First-principles data

GaPdRuHf (#119) | HSE | Debye temperature ΘD from the average sound velocity: 338.0 K
In3PAsSb (Cm) | r²SCAN | Debye temperature ΘD from the average sound velocity: 245.6 K
Al₂GaScN₄ (#156) | GGA-PBEsol | Debye temperature ΘD from the average sound velocity: 652.1 K
GaY₄As₅ (#44) | GGA-PBEsol | Debye temperature ΘD from the average sound velocity: 110.5 K
In₂Li₂SeS₃ (#5) | PET-OMat-S (machine-learned potential) | Debye temperature ΘD from the average sound velocity: 245.8 K
Rb₂I₂BrCl (#8), periodic 1/1 multilayer | GGA-PBEsol | Debye temperature ΘD from the average sound velocity: 100.6 K
Al₄CuNbTi₂ (#47) | GGA-PBEsol | Debye temperature ΘD from the average sound velocity: 537.2 K
MgSr₅O₆ (#12) | GGA-PBEsol | Debye temperature ΘD from the average sound velocity: 447.9 K
In₂Pd (#225) | BEEF-vdW | Debye temperature ΘD from the average sound velocity: 187.7 K
W2Mo4RuRh (Pmmm) | GGA-PBEsol | Debye temperature ΘD from the average sound velocity: 394.7 K
Be₄KAs₃ (#123) | GGA-PBEsol | Debye temperature ΘD from the average sound velocity: 374.2 K
V₂RbCsN₄ (#216) | rev-vdW-DF2 | Debye temperature ΘD from the average sound velocity: 393.2 K
Ru3Zn (P4/mmm) | HSE | Debye temperature ΘD from the average sound velocity: 442.8 K
D022 Ni₃W | GGA-PBEsol | Debye temperature ΘD from the average sound velocity: 433.1 K
Ba₂HFBr₂ (#115) | vdW-DF2 | Debye temperature ΘD from the average sound velocity: 210.9 K
Mo₃Nb₂Hf (#65) | GGA-PBEsol | Debye temperature ΘD from the average sound velocity: 300.7 K
AlAgPd₂ (#123) | r²SCAN | Debye temperature ΘD from the average sound velocity: 316.9 K
AuLa₂LiO₂Se₂ (#115) | GGA-PBEsol | Debye temperature ΘD from the average sound velocity: 268.1 K
Hf3NbC2N2 (Cmmm) | GGA-PBEsol | Debye temperature ΘD from the average sound velocity: 581.6 K
BaSe₂S (#113) | GGA-PBEsol | Debye temperature ΘD from the average sound velocity: 223.7 K
RbMg4Sb3 (P4/mmm) | GGA-PBEsol | Debye temperature ΘD from the average sound velocity: 193.7 K
Ag₂TeI₄ (#87) | GGA-PBEsol | Debye temperature ΘD from the average sound velocity: 112.9 K
Mg2RuIn3 (R-3m) | HSE | Debye temperature ΘD from the average sound velocity: 280.7 K
MgAgLa₂ (#38) | GGA-PBEsol | Debye temperature ΘD from the average sound velocity: 174.7 K
TiHfC₂ (#59) | HSE | Debye temperature ΘD from the average sound velocity: 679.7 K
MgPt2Al (I4/mmm) | HSE | Debye temperature ΘD from the average sound velocity: 330.7 K
BeZn4S3Te2 (R3m) | GGA-PBEsol | Debye temperature ΘD from the average sound velocity: 296.7 K
CdPb₂S₂Se (#164) | GGA-PBEsol | Debye temperature ΘD from the average sound velocity: 208.9 K
NiFe₇N₂ (#139) | GGA-PBEsol | Debye temperature ΘD from the average sound velocity: 482.9 K
AlZrB₄ (#51), periodic 2/2 multilayer | HSE | Debye temperature ΘD from the average sound velocity: 914.5 K
Ti₃W₅ (#6) | GGA-PBEsol | Debye temperature ΘD from the average sound velocity: 298.5 K
Mo₃W₅ (#6) | GGA-PBEsol | Debye temperature ΘD from the average sound velocity: 378.1 K